Simulation summary

1. NaRhF6 (Fm-3m), O substituting for F, 4.17% O: DFT (LDA) spin polarization around the Fermi energy -55.13 %, net spin magnetisation per cell 8.222 μ_B, maximum site-projected spin moment 1.106 μ_B
2. rhombohedral Ag₃CuCo₂Sn₂ (R3̄m), Zn on the Cu site, substituted fraction x = 1/4: HSEsol (remark: doubtful) spin polarization around the Fermi energy -13.49 %, net spin magnetisation per cell 15.2 μ_B, maximum site-projected spin moment 1.966 μ_B
3. tetragonal CsNi₂F₆ (I4₁/amd): DFT-HSE06 spin polarization around the Fermi energy 100 %
4. orthorhombic ZrNiInSe₃ (Cmcm), Co on the Ni site, substituted fraction x = 1/6: r2SCAN+rVV10 (remark: doubtful: the run may have ended in a false, metastable or unconverged electronic or spin state) spin polarization around the Fermi energy -39.11 %, net spin magnetisation per cell 6.477 μ_B
5. Sc2ZrCo3 (P-3m1): DFT-PBEsol spin polarization around the Fermi energy 14.75 %, maximum site-projected spin moment 0.633 μ_B
6. Heusler NbCo₂Al (Fm3̄m): DFT-r2SCAN (remark: doubtful) spin polarization around the Fermi energy 91.31 %
7. orthorhombic PtCo₃Rh₂Al₆ (Amm2): HISS (remark: doubtful) spin polarization around the Fermi energy 17.42 %
8. D019 TiCo3 (P63/mmc), (0001) surface, 8.2 Å film: DFT-PBEsol spin polarization around the Fermi energy -52.70 %, maximum site-projected spin moment 1.368 μ_B
9. CrB2 (P63/mmc), neutral B vacancy (site 3 of 3), 48-atom cell: MS0 (remark: doubtful) spin polarization around the Fermi energy -4.60 %, maximum site-projected spin moment 1.879 μ_B
10. AgCuAl6 (Fm-3m), Mn substituting for Cu, 1 in 4: N12 (remark: doubtful) spin polarization around the Fermi energy -4.87 %
11. tetragonal KNaLiNiO₂ (I4̄m2): LDA+U spin polarization around the Fermi energy -100 %, maximum site-projected spin moment 0.783 μ_B
12. (112̄0)-oriented rhombohedral Co₄ZnGa₃ surface (R3̄m), thickness t = 6.0 Å: HISS (remark: doubtful) spin polarization around the Fermi energy 28.02 %
13. trigonal Sc₃Ir₂Co (P3̄m1), Zr on the Sc site (next to 1 Co and 7 Ir), Zr doping level: 16.7%: MN15-L (remark: doubtful: the average over energy may be far from the value at the Fermi level itself, and can even change the other way) spin polarization around the Fermi energy 35.05 %
14. (110)-oriented tetragonal Fe₃CoPtNi surface (P4mm), thickness t = 3.7 Å: DFT-PBEsol (remark: doubtful) spin polarization around the Fermi energy -51.60 %
15. CeTe2 (P4/nmm), neutral Te vacancy (8-fold site), 24-atom cell: DFT-PBEsol spin polarization around the Fermi energy 69.71 %, maximum site-projected spin moment 0.754 μ_B
16. (101̄0)-oriented hexagonal Y₂Co₃Ge surface (P6₃/mmc), thickness t = 4.5 Å: DFT-r2SCAN (remark: doubtful) spin polarization around the Fermi energy -23.04 %